| compound | system | functional | remark | result |
|---|---|---|---|---|
| hydroxylated α-Al2O3(0001) termination with 15.3 μ-OH/nm² | Al atom (in C2H5Al; bonded to 2 C, and to 2 O of the surface) of the adsorbed product of the step O-AlMe2* + O → O-AlMe(CH2)* + OH (earlier: AlMe3 monomer binds at O-H and loses Me as CH4), adsorbate coverage of 0.73 per nm² | r2SCAN ΔSCF on r2SCAN+rVV10 geometries | not checked against measurements; the product may have lower forms | Al 2p3/2 chemical shift referenced to Al bonded to 3 C in trimethylaluminum (TMA) vapor -2.08 eV; initial-state Al 2p3/2 chemical shift relative to Al bonded to 3 C in gaseous trimethylaluminum (AlMe3) -1.05 eV; final-state (screening) contribution to the Al 2p3/2 core-level shift relative to Al bonded to 3 C in gaseous AlMe3 -1.03 eV |
| AlN(0001), with three F for every four top Al atoms | surface Al atom (bonded to F and 3 N; 1.7 Å below the adsorbate-free surface's top heavy atom) beside intact adsorbed GaMe3, coverage 1.00 per nm² | r2SCAN ΔSCF on r2SCAN+rVV10 geometries | its lab check passed, but had no case like this; the slab has an unscreened polarization field; the slab's own field lowers the top's lines by roughly 0.55 eV against the substrate's; at best metastable, as a reacted form is lower; a bond of the surface opens | aluminum 2p3/2 core-electron binding energy shift (ΔCEBE) from the same level in the substrate -0.44 eV; Al 2p3/2 XPS shift due to initial-state effects, measured from the substrate's own peak -0.84 eV |